Q: What does B3LYP-D4/C-PCM with no outer waters give for [Ag(C3H4N2)(OH)]⁰(aq) (linear, singlet, ligand bound by 1 ring N, protonated at ring N; ligand, in any protonation state: pyrazole)?
A: The bond length d(Ag–N) to the ligand's ring donor atom is 2.099 Å and the Ag–OH distance is 2.067 Å.